Simulation summary

formula  symmetry  theory  result
germanium arsenide (GeAs)  I4mm  r²SCAN+rVV10  formation energy 0.06 eV per atom
Cd₂OF₂  P3̄m1  DD-RSH-CAM with spin-orbit coupling  calculated band gap 3.65 eV
Ba2Ni2Br  P-6m2  DFT-r2SCAN  volume 28.4 Å³ per atom
Pt2B  P63/mmc  DFT-r2SCAN  volume 12.8 Å³ per atom